Computed values

LDA+SOC gives Cu3Rh2Pt (P3m1) (on the lattice of Ru3Rh2Pt) a density of states within about 0.2 eV of the Fermi level of 1.229 states/eV per atom and a largest spin moment on one atom of 0.029 μB.

DFT (PBEsol) gives Ag₂AlAsS₄ (P1, no. 1) (remark: without LO-TO splitting) a highest zone-center phonon frequency of 463 cm-1.

DFT (PBEsol) gives Mg₃ZrAg₄ (P4/mmm, no. 123) a volume of 18.3 Å³/atom.

OFR2 predicts that MoO₂I₂ (C2/c, no. 15) has a density of states within about 0.2 eV of the Fermi level of 0.153 states/eV per atom.